orthorhombic Fe2NiCu in Pmmm
functional: r2SCAN meta-GGA
unscreened plasma energy of free electrons: 6.73 eV
least unscreened plasma energy over polarisations: 6.38 eV
lowest plasmon: 11.93 eV
plasmonic quality −ε1/ε2 at 633 nm: 0.26
sunlight absorbed by an opaque piece: 34 %
daylight through a 10 nm film: 22 %

monoclinic RhPd3Ge4 in Pm
functional: r2SCAN meta-GGA
unscreened plasma energy of free electrons: 4.32 eV
least unscreened plasma energy over polarisations: 3.20 eV
lowest plasmon: 18.30 eV
sunlight absorbed by an opaque piece: 45 %
daylight through a 10 nm film: 21 %
width of hyperbolic range: 0.00 eV

tetragonal Ba2SrPt2 in P4/mbm
functional: r2SCAN meta-GGA
unscreened plasma energy of free electrons: 1.96 eV
least unscreened plasma energy over polarisations: 1.84 eV
lowest plasmon: 7.21 eV
sunlight absorbed by an opaque piece: 57 %
daylight through a 10 nm film: 39 %
width of hyperbolic range: 0.00 eV

tetragonal TiNbMnRu in P4mm
functional: r2SCAN meta-GGA
unscreened plasma energy of free electrons: 4.07 eV
least unscreened plasma energy over polarisations: 3.60 eV
lowest plasmon: 10.77 eV
sunlight absorbed by an opaque piece: 41 %
daylight through a 10 nm film: 10 %
width of hyperbolic range: 0.00 eV

tetragonal Sr2Pd3AuGe4 in P-4m2
functional: r2SCAN meta-GGA
unscreened plasma energy of free electrons: 4.97 eV
least unscreened plasma energy over polarisations: 3.19 eV
lowest plasmon: 12.65 eV
plasmonic quality −ε1/ε2 at 633 nm: 1.0
sunlight absorbed by an opaque piece: 32 %
daylight through a 10 nm film: 43 %

hexagonal FePt2 in P-62m
functional: r2SCAN meta-GGA
unscreened plasma energy of free electrons: 5.53 eV
least unscreened plasma energy over polarisations: 4.21 eV
plasmonic quality −ε1/ε2 at 633 nm: 0.09
sunlight absorbed by an opaque piece: 37 %
daylight through a 10 nm film: 20 %
width of hyperbolic range: 0.00 eV

monoclinic Rh5Sn in C2/m
functional: r2SCAN meta-GGA
unscreened plasma energy of free electrons: 4.19 eV
least unscreened plasma energy over polarisations: 3.47 eV
lowest plasmon: 21.36 eV
plasmonic quality −ε1/ε2 at 633 nm: 0.71
sunlight absorbed by an opaque piece: 26 %
daylight through a 10 nm film: 16 %

orthorhombic Mg8Pd2Sn3 in Cmmm
functional: r2SCAN meta-GGA
unscreened plasma energy of free electrons: 4.08 eV
least unscreened plasma energy over polarisations: 2.69 eV
lowest plasmon: 12.07 eV
plasmonic quality −ε1/ε2 at 633 nm: 0.58
sunlight absorbed by an opaque piece: 31 %
daylight through a 10 nm film: 20 %

orthorhombic MgAgZn2 in Pmmn
functional: r2SCAN meta-GGA
unscreened plasma energy of free electrons: 7.53 eV
least unscreened plasma energy over polarisations: 6.69 eV
lowest plasmon: 10.87 eV
plasmonic quality −ε1/ε2 at 633 nm: 0.36
sunlight absorbed by an opaque piece: 24 %
daylight through a 10 nm film: 12 %

tetragonal BaRhPdSb2 in P4/nmm
functional: r2SCAN meta-GGA
unscreened plasma energy of free electrons: 4.31 eV
least unscreened plasma energy over polarisations: 3.07 eV
lowest plasmon: 12.31 eV
plasmonic quality −ε1/ε2 at 633 nm: 0.64
sunlight absorbed by an opaque piece: 43 %
daylight through a 10 nm film: 57 %

orthorhombic Gd in Cmme
functional: r2SCAN meta-GGA
unscreened plasma energy of free electrons: 2.48 eV
least unscreened plasma energy over polarisations: 1.72 eV
lowest plasmon: 11.99 eV
plasmonic quality −ε1/ε2 at 633 nm: 0.31
sunlight absorbed by an opaque piece: 43 %
daylight through a 10 nm film: 34 %

As16Te3 in R-3m
functional: r2SCAN+rVV10
unscreened plasma energy of free electrons: 1.59 eV
least unscreened plasma energy over polarisations: 1.00 eV
lowest plasmon: 18.67 eV
sunlight absorbed by an opaque piece: 39 %
daylight through a 10 nm film: 12 %
width of hyperbolic range: 0.00 eV

orthorhombic Y2Cu2Si3 in Cmcm
functional: r2SCAN meta-GGA
unscreened plasma energy of free electrons: 2.83 eV
least unscreened plasma energy over polarisations: 1.86 eV
lowest plasmon: 15.87 eV
sunlight absorbed by an opaque piece: 48 %
daylight through a 10 nm film: 21 %
width of hyperbolic range: 0.00 eV

Sr2Ca6PtAg in Fm-3m
functional: r2SCAN meta-GGA
unscreened plasma energy of free electrons: 3.32 eV
lowest plasmon: 4.30 eV
width of clear window above plasmon: 0.00 eV
plasmonic quality −ε1/ε2 at 633 nm: 0.96
sunlight absorbed by an opaque piece: 36 %
daylight through a 10 nm film: 53 %

tetragonal Sc2AuAl2 in P4/mbm
functional: r2SCAN meta-GGA
unscreened plasma energy of free electrons: 2.94 eV
least unscreened plasma energy over polarisations: 2.70 eV
lowest plasmon: 13.37 eV
sunlight absorbed by an opaque piece: 47 %
daylight through a 10 nm film: 23 %
width of hyperbolic range: 0.00 eV

ScAgGaSn in Pmmm
functional: r2SCAN meta-GGA
unscreened plasma energy of free electrons: 5.68 eV
least unscreened plasma energy over polarisations: 5.51 eV
lowest plasmon: 13.62 eV
plasmonic quality −ε1/ε2 at 633 nm: 0.23
sunlight absorbed by an opaque piece: 36 %
daylight through a 10 nm film: 19 %

tetragonal CaMg2Sn2 in P4/nmm
functional: r2SCAN meta-GGA
unscreened plasma energy of free electrons: 4.26 eV
least unscreened plasma energy over polarisations: 0.80 eV
lowest plasmon: 12.02 eV
sunlight absorbed by an opaque piece: 46 %
daylight through a 10 nm film: 17 %
width of hyperbolic range: 0.74 eV

BaZr2As2O in P4/mmm
functional: r2SCAN meta-GGA
unscreened plasma energy of free electrons: 3.29 eV
least unscreened plasma energy over polarisations: 2.50 eV
lowest plasmon: 10.68 eV
sunlight absorbed by an opaque piece: 65 %
daylight through a 10 nm film: 51 %
width of hyperbolic range: 0.00 eV

cubic Li2PtGa in F-43m
functional: r2SCAN meta-GGA
unscreened plasma energy of free electrons: 7.56 eV
plasmonic quality −ε1/ε2 at 633 nm: 2.7
sunlight absorbed by an opaque piece: 21 %
daylight through a 10 nm film: 45 %
mean interband ε2 from 800 to 2500 nm: 24

Hf2RhIr in Cmcm
functional: r2SCAN meta-GGA
unscreened plasma energy of free electrons: 3.90 eV
least unscreened plasma energy over polarisations: 2.10 eV
lowest plasmon: 13.80 eV
sunlight absorbed by an opaque piece: 45 %
daylight through a 10 nm film: 27 %
width of hyperbolic range: 0.00 eV

hexagonal W4Fe3 in P6/mmm
functional: r2SCAN meta-GGA
unscreened plasma energy of free electrons: 3.29 eV
plasmonic quality −ε1/ε2 at 633 nm: 0.20
sunlight absorbed by an opaque piece: 34 %
daylight through a 10 nm film: 15 %
width of hyperbolic range: 0.00 eV
mean interband ε2 from 800 to 2500 nm: 69

orthorhombic Y3AuO in Cmcm
functional: r2SCAN meta-GGA
unscreened plasma energy of free electrons: 2.49 eV
least unscreened plasma energy over polarisations: 1.34 eV
lowest plasmon: 12.68 eV
plasmonic quality −ε1/ε2 at 633 nm: 0.20
sunlight absorbed by an opaque piece: 47 %
daylight through a 10 nm film: 37 %

tetragonal CaIrPdSi2 in I-4m2
functional: r2SCAN meta-GGA
unscreened plasma energy of free electrons: 4.39 eV
least unscreened plasma energy over polarisations: 4.15 eV
lowest plasmon: 16.98 eV
plasmonic quality −ε1/ε2 at 633 nm: 0.53
sunlight absorbed by an opaque piece: 41 %
daylight through a 10 nm film: 38 %

hexagonal La3Mg2Pt3 in P6_3/mcm
functional: r2SCAN meta-GGA
unscreened plasma energy of free electrons: 2.52 eV
lowest plasmon: 11.63 eV
plasmonic quality −ε1/ε2 at 633 nm: 0.49
sunlight absorbed by an opaque piece: 41 %
daylight through a 10 nm film: 38 %
width of hyperbolic range: 0.00 eV